Calculated properties

Q: What does r²SCAN+rVV10 give for Be$_3$ZnCd$_4$S$_8$ in C2, No. 5?
A: The Fröhlich coupling α of the electrons is 0.66, the binding of the electrons' large polaron is 28.3 meV, the mass of the electrons' large polaron is 0.279 mₑ, the Fröhlich coupling α of the holes is 1.16, the static permittivity behind the polarons is 8.8 and the mean energy of the longitudinal polar phonons is 43 meV.

Q: What does hybrid DFT (HSE06) give for kyawthuite (BiSbO4) in C2/c?
A: The calculated band gap is 4.30 eV.

Q: What does the study of doping limits (r²SCAN, against HSE06's band edges) give for Li4TaSb11O32 in Fmmm?
A: The p-type doping limit above the valence-band top is 1.60 eV and the n-type doping limit below the conduction-band bottom is -1.54 eV.

Task: estimate the DFT (r2SCAN) result for AlMgBO$_4$ in Pnma, No. 62.
Answer: bulk modulus 180 GPa

Task: estimate the hybrid DFT (HSE06) result for Al$_2$GaSe$_2$S$_2$ in P-3m1, No. 164.
Answer: calculated least direct gap 2.79 eV

Q: What does r²SCAN+rVV10 give for La3ZnAlS7 in P63?
A: The bulk modulus is 64 GPa.

Q: What does r²SCAN+rVV10 give for the (100) ordered GaSb$_{0.25}$As$_{0.75}$ surface in P-43m, No. 215?
A: The surface energy is 0.98 J/m2.

Task: estimate the DFT (r2SCAN) result for AlPtTi in Pnma, No. 62 (no spin).
Answer: volume 15.9 Å³/atom